Crystal  System  Functional  Remark  Photon energy of vertical emission on electron capture at charge 0, if radiative [eV]  Optical ionization energy (vertical) for electron detrapping from charge -1 [eV]
baddeleyite-type HfO$_2$  H interstitial defect, net spin 1 μB at charge 0 and 0 μB at charge -1  r2SCAN meta-GGA  one charge is never the lowest (negative U); such energies were too low in their lab check  0.69  4.09